First-principles data

gaseous VI⁻, quartet, anion of: vanadium monoiodide
functional: ωB97X-D3(BJ)
remark: a ground state's spin is unsure
Hirshfeld charge q(V): -0.52 e
Hirshfeld charge q(I): -0.48 e
unpaired spin population on vanadium from Hirshfeld analysis: 2.96
unpaired spin population on iodine from Hirshfeld analysis: 0.04

gaseous V(iPr)Cl3, name: trichloro(isopropyl)vanadium
functional: ωB97X-D3(BJ)
Hirshfeld charge q(V): 0.35 e
total Hirshfeld charge of the CH(CH₃)₂ moiety: 0.07 e
minimum Hirshfeld charge on a single Cl atom: -0.15 e
most positive Hirshfeld charge on a single Cl atom: -0.12 e
unpaired spin population on vanadium from Hirshfeld analysis: 1.00
Hirshfeld spin population on the isopropyl ligand: -0.07

gaseous VCp⁻, sextet, anion of: (cyclopentadienyl)vanadium
functional: ωB97X-D3(BJ)
remark: a ground state's spin is unsure
Hirshfeld charge q(V): -0.48 e
cyclopentadienyl Hirshfeld charge q(Cp): -0.52 e
unpaired spin population on vanadium from Hirshfeld analysis: 4.55
Hirshfeld α − β electron population of the cyclopentadienyl ligand: 0.45

gaseous VO(NH2)2⁻, triplet, anion of: diamidooxovanadium
functional: ωB97X-D3(BJ)
Hirshfeld charge q(V): 0.21 e
Hirshfeld charge q(O): -0.54 e
lowest charge on any coordinated NH2 group from Hirshfeld population analysis: -0.35 e
most positive Hirshfeld partial charge on a single amido (NH₂) ligand: -0.32 e
unpaired spin population on vanadium from Hirshfeld analysis: 1.98
unpaired spin population on oxygen from Hirshfeld analysis: -0.07

gaseous VO(OH)3⁺, doublet, cation of: trihydroxooxovanadium
functional: ωB97X-D3(BJ)
Hirshfeld charge q(V): 0.78 e
Hirshfeld charge of the lone O atom attached to the central V atom: -0.17 e
Hirshfeld charge of the least positive hydroxo (OH) ligand: 0.02 e
highest charge on one hydroxyl ligand from Hirshfeld population analysis: 0.35 e
unpaired spin population on vanadium from Hirshfeld analysis: -0.05
Hirshfeld spin density on the terminal O of the central V atom: 0.10

gaseous V(O)H2⁺, triplet, rearranged, cation of: dihydridooxovanadium
functional: ωB97X-D3(BJ)
Hirshfeld charge q(V): 1.00 e
Hirshfeld charge q(O): -0.21 e
Hirshfeld partial charge on each hydrogen atom: 0.11 e
unpaired spin population on vanadium from Hirshfeld analysis: 2.14
unpaired spin population on oxygen from Hirshfeld analysis: -0.19
per-atom H Hirshfeld spin population: 0.02

gaseous VO2Br⁻, doublet, anion of: bromodioxovanadium
functional: ωB97X-D3(BJ)
Hirshfeld charge q(V): 0.34 e
Hirshfeld partial charge on each oxygen atom: -0.49 e
Hirshfeld charge q(Br): -0.36 e
unpaired spin population on vanadium from Hirshfeld analysis: 1.03
per-atom O Hirshfeld spin population: -0.02
unpaired spin population on bromine from Hirshfeld analysis: 0.01

gaseous V(OMe)2⁻, triplet, anion of: dimethoxovanadium
functional: ωB97X-D3(BJ)
Hirshfeld charge q(V): -0.22 e
partial charge on each coordinated methoxy group in the Hirshfeld scheme: -0.39 e
unpaired spin population on vanadium from Hirshfeld analysis: 2.11
spin population on each methoxido ligand from Hirshfeld analysis: -0.06

gaseous V(SiH3)Cl3⁻, triplet, anion of: trichloro(silyl)vanadium
functional: ωB97X-D3(BJ)
Hirshfeld charge q(V): 0.16 e
summed Hirshfeld charge of the atoms in the silyl ligand: -0.27 e
Hirshfeld partial charge on each chlorine atom: -0.30 e
unpaired spin population on vanadium from Hirshfeld analysis: 1.89
net spin on the silyl (SiH₃) ligand in the Hirshfeld scheme: -0.03
per-atom Cl Hirshfeld spin population: 0.05

gaseous V(OH)⁺, quartet, cation of: hydroxovanadium
functional: ωB97X-D3(BJ)
Hirshfeld charge q(V): 1.06 e
q_Hirshfeld(OH): -0.06 e
unpaired spin population on vanadium from Hirshfeld analysis: 3.01
Hirshfeld spin on the coordinated OH group: -0.01

gaseous VCl3(NHMe), name: trichloro(methylamido)vanadium
functional: ωB97X-D3(BJ)
Hirshfeld charge q(V): 0.37 e
Hirshfeld partial charge on each chlorine atom: -0.15 e
Hirshfeld charge on the methylamido ligand: 0.08 e
unpaired spin population on vanadium from Hirshfeld analysis: 1.01
per-atom Cl Hirshfeld spin population: 0.01
Hirshfeld spin population on the methylamido ligand: -0.07

gaseous VO(OMe)2, name: dimethoxooxovanadium
functional: ωB97X-D3(BJ)
Hirshfeld charge q(V): 0.64 e
Hirshfeld charge of the lone O atom attached to the central V atom: -0.35 e
partial charge on each coordinated methoxy group in the Hirshfeld scheme: -0.14 e
unpaired spin population on vanadium from Hirshfeld analysis: 1.03
Hirshfeld spin density on the terminal O of the central V atom: -0.04
spin population on each methoxido ligand from Hirshfeld analysis: 0.01

gaseous VI, name: vanadium monoiodide
functional: ωB97X-D3(BJ)
Hirshfeld charge q(V): 0.29 e
Hirshfeld charge q(I): -0.29 e
unpaired spin population on vanadium from Hirshfeld analysis: 3.91
unpaired spin population on iodine from Hirshfeld analysis: 0.09

gaseous VBr⁻, quartet, anion of: vanadium monobromide
functional: ωB97X-D3(BJ)
remark: a ground state's spin is unsure
Hirshfeld charge q(V): -0.53 e
Hirshfeld charge q(Br): -0.47 e
unpaired spin population on vanadium from Hirshfeld analysis: 2.95
unpaired spin population on bromine from Hirshfeld analysis: 0.05

gaseous VH4, name: vanadium tetrahydride
functional: ωB97X-D3(BJ)
Hirshfeld charge q(V): 0.44 e
Hirshfeld partial charge on each hydrogen atom: -0.11 e
unpaired spin population on vanadium from Hirshfeld analysis: 1.10
per-atom H Hirshfeld spin population: -0.03

gaseous VO(OH)3⁻, doublet, anion of: trihydroxooxovanadium
functional: ωB97X-D3(BJ)
Hirshfeld charge q(V): 0.40 e
Hirshfeld charge of the lone O atom attached to the central V atom: -0.47 e
Hirshfeld charge of the least positive hydroxo (OH) ligand: -0.32 e
highest charge on one hydroxyl ligand from Hirshfeld population analysis: -0.29 e
unpaired spin population on vanadium from Hirshfeld analysis: 0.96
Hirshfeld spin density on the terminal O of the central V atom: -0.05

gaseous V(OiPr)2, name: diisopropoxovanadium
functional: ωB97X-D3(BJ)
Hirshfeld charge q(V): 0.39 e
Hirshfeld charge on each isopropoxo ligand: -0.20 e
unpaired spin population on vanadium from Hirshfeld analysis: 2.99
Hirshfeld spin population on each isopropoxo ligand: 0.01

gaseous VOCl3⁻, doublet, anion of: trichlorooxovanadium
functional: ωB97X-D3(BJ)
Hirshfeld charge q(V): 0.31 e
Hirshfeld charge q(O): -0.34 e
Hirshfeld partial charge on each chlorine atom: -0.33 e
unpaired spin population on vanadium from Hirshfeld analysis: 0.96
unpaired spin population on oxygen from Hirshfeld analysis: -0.08
per-atom Cl Hirshfeld spin population: 0.05

gaseous VO(OMe)3⁺, doublet, cation of: trimethoxooxovanadium
functional: ωB97X-D3(BJ)
Hirshfeld charge q(V): 0.70 e
Hirshfeld charge of the lone O atom attached to the central V atom: -0.24 e
least positive Hirshfeld partial charge on a methoxide ligand: 0.07 e
max q_Hirshfeld(OMe ligand): 0.41 e
unpaired spin population on vanadium from Hirshfeld analysis: -0.04
Hirshfeld spin density on the terminal O of the central V atom: 0.00

gaseous VEtCl3, name: trichloro(ethyl)vanadium
functional: ωB97X-D3(BJ)
Hirshfeld charge q(V): 0.36 e
Hirshfeld charge on the ethyl group: 0.01 e
minimum Hirshfeld charge on a single Cl atom: -0.14 e
most positive Hirshfeld charge on a single Cl atom: -0.11 e
unpaired spin population on vanadium from Hirshfeld analysis: 0.98
spin population (Hirshfeld) of the ethyl fragment: -0.04

gaseous VOBr⁻, quartet, anion of: bromooxovanadium
functional: ωB97X-D3(BJ)
Hirshfeld charge q(V): -0.04 e
Hirshfeld charge q(O): -0.53 e
Hirshfeld charge q(Br): -0.43 e
unpaired spin population on vanadium from Hirshfeld analysis: 3.04
unpaired spin population on oxygen from Hirshfeld analysis: -0.09
unpaired spin population on bromine from Hirshfeld analysis: 0.05

gaseous V(SiH3)Cl3, name: trichloro(silyl)vanadium
functional: ωB97X-D3(BJ)
Hirshfeld charge q(V): 0.27 e
summed Hirshfeld charge of the atoms in the silyl ligand: 0.04 e
minimum Hirshfeld charge on a single Cl atom: -0.12 e
most positive Hirshfeld charge on a single Cl atom: -0.07 e
unpaired spin population on vanadium from Hirshfeld analysis: 1.01
net spin on the silyl (SiH₃) ligand in the Hirshfeld scheme: -0.06

gaseous V(NH2)4⁻, triplet, anion of: tetraamidovanadium
functional: ωB97X-D3(BJ)
Hirshfeld charge q(V): 0.29 e
Hirshfeld charge per amido ligand: -0.32 e
unpaired spin population on vanadium from Hirshfeld analysis: 1.82
Hirshfeld spin population on each NH2 ligand: 0.04

gaseous V(CF3)Cl3, name: trichloro(trifluoromethyl)vanadium
functional: ωB97X-D3(BJ)
Hirshfeld charge q(V): 0.34 e
net Hirshfeld charge on the CF3 ligand: -0.10 e
minimum Hirshfeld charge on a single Cl atom: -0.09 e
most positive Hirshfeld charge on a single Cl atom: -0.05 e
unpaired spin population on vanadium from Hirshfeld analysis: 0.97
Hirshfeld spin population on the CF3 ligand: -0.03

gaseous V(O)H3, name: trihydridooxovanadium
functional: ωB97X-D3(BJ)
Hirshfeld charge q(V): 0.52 e
Hirshfeld charge q(O): -0.25 e
Hirshfeld partial charge on each hydrogen atom: -0.09 e

gaseous VF5⁻, doublet, anion of: vanadium pentafluoride
functional: ωB97X-D3(BJ)
Hirshfeld charge q(V): 0.49 e
minimum Hirshfeld charge on a single F atom: -0.35 e
most positive Hirshfeld charge on a single F atom: -0.25 e
unpaired spin population on vanadium from Hirshfeld analysis: 0.91
lowest spin population on an individual fluorine atom from Hirshfeld analysis: -0.02
max. Hirshfeld spin on any one F atom: 0.03

gaseous V(NH2)⁻, quartet, anion of: amidovanadium
functional: ωB97X-D3(BJ)
Hirshfeld charge q(V): -0.66 e
Hirshfeld partial charge on the amido ligand: -0.34 e
unpaired spin population on vanadium from Hirshfeld analysis: 2.98
Hirshfeld spin on NH2: 0.02

gaseous V(OMe)4⁻, triplet, anion of: tetramethoxovanadium
functional: ωB97X-D3(BJ)
Hirshfeld charge q(V): 0.45 e
partial charge on each coordinated methoxy group in the Hirshfeld scheme: -0.36 e
unpaired spin population on vanadium from Hirshfeld analysis: 1.78
spin population on each methoxido ligand from Hirshfeld analysis: 0.06

gaseous V(OH)3, name: trihydroxovanadium
functional: ωB97X-D3(BJ)
Hirshfeld charge q(V): 0.59 e
Hirshfeld charge of the least positive hydroxo (OH) ligand: -0.21 e
highest charge on one hydroxyl ligand from Hirshfeld population analysis: -0.18 e
unpaired spin population on vanadium from Hirshfeld analysis: 1.93
lowest spin population of any hydroxido ligand from Hirshfeld analysis: 0.01
highest Hirshfeld spin population of any OH ligand: 0.04

gaseous VI3⁻, quartet, anion of: vanadium triiodide
functional: ωB97X-D3(BJ)
Hirshfeld charge q(V): 0.10 e
Hirshfeld partial charge on each iodine atom: -0.37 e
unpaired spin population on vanadium from Hirshfeld analysis: 2.82
per-atom I Hirshfeld spin population: 0.06

gaseous VO(OMe)2⁺, singlet, cation of: dimethoxooxovanadium
functional: ωB97X-D3(BJ)
Hirshfeld charge q(V): 0.98 e
Hirshfeld charge of the lone O atom attached to the central V atom: -0.19 e
partial charge on each coordinated methoxy group in the Hirshfeld scheme: 0.10 e

gaseous VO(OiPr)3, name: triisopropoxooxovanadium
functional: ωB97X-D3(BJ)
Hirshfeld charge q(V): 0.58 e
Hirshfeld charge of the lone O atom attached to the central V atom: -0.31 e
Hirshfeld charge on each isopropoxo ligand: -0.09 e